Computed values

Crystal & Space group & System & Functional & Remark & Result \\
\hline
SnSi₄C₃Ge₂ & No. 160 & - & DFT-PBE & - & density of states within about 0.2 eV of the Fermi energy 0.126 states/eV per atom \\
nickel monosilicide(100) surface & No. 59 & 4.4 Å slab & r2SCAN+rVV10 & - & density of states within about 0.2 eV of the Fermi energy 0.318 states/eV per atom \\
MgY2C2 & P-6m2 & (11-20) surface, 3.7 Å film & DFT (LDA) & - & density of states within about 0.2 eV of the Fermi energy 0.534 states/eV per atom \\
Fe & Fm-3m & - & revPBE & doubtful & density of states within about 0.2 eV of the Fermi energy 1.604 states/eV per atom; ⟨vF⟩ 3.761 10⁵ m/s \\
triiron silicide(110) surface & No. 225 & 9.9 Å slab & DFT (LDA) & - & density of states within about 0.2 eV of the Fermi energy 1.006 states/eV per atom; spin polarisation in the vicinity of the Fermi level -18.08 %; highest spin moment of any atom 2.497 μ_B \\
delta-Ni₃Nb(100) surface & - & 6.3 Å slab & r2SCAN+rVV10 & - & density of states within about 0.2 eV of the Fermi energy 0.457 states/eV per atom \\
TiNbO4 & P-421m & (100) surface, 4.8 Å film & DFT-PBE & - & density of states within about 0.2 eV of the Fermi energy 0.519 states/eV per atom; spin polarisation in the vicinity of the Fermi level 48.60 %; highest spin moment of any atom 0.260 μ_B \\
L12 LiAu₃(111) surface & - & 6.9 Å slab & DFT-PBE & doubtful & density of states within about 0.2 eV of the Fermi energy 0.430 states/eV per atom \\